First-principles data

formula; space group; case; functional; remark; result
InGa2B2Bi5; R3m; +3.6% biaxial strain in the (0001) plane, other dimensions held; vdW-DF; -; calculated band gap 0.00 eV
Ca2Pd3AgSn4; P-4m2; -; optB88-vdW; doubtful: the k-mesh, or the interpolation on it, may be too coarse; density of states within about 0.2 eV of the Fermi level 0.453 states/eV per atom
Pb2SeTe; -; sheet; sX-LDA; -; calculated smallest direct gap 1.173 eV
BAl2N2As; P3m1; -; r2SCAN-L; -; hole mass (harmonic mean over directions) 0.335 m_e
Na4ZnAs2; R-3m; -; vdW-DF-cx; -; mean electron effective mass 0.16 m_e
SnSc6Te10; R-3m; +3% biaxial strain in the (0001) plane, other dimensions held; HSE06+D3; -; calculated band gap 0.89 eV
MgBeCd4Se6; P3m1; -; r²SCAN; -; volume 26.6 Å³/atom
CrPd2Ag; P4/mmm; at 8 GPa; PBEsol+SOC; -; "density of states within about 0.2 eV of the Fermi level 0.762 states/eV per atom; largest spin moment on one atom 3.172 μB; largest orbital moment on one atom, in size 0.017 μB"
PdCuAuIn; Pmmm; at 4.5 GPa; vdW-DF-C09; -; calculated band gap 0.00 eV
In3Ga4SbAs6; R3m; -; DFT-LDA; -; calculated band gap 0.00 eV
Ba2SrWO6; C2/m; +2.25% biaxial strain in the (010) plane; r2SCAN0; -; calculated band gap 5.32 eV
Ag2CuIn3; P3m1; -; PET-MAD-S 1.6 (machine-learned potential); -; formation energy 0.10 eV/atom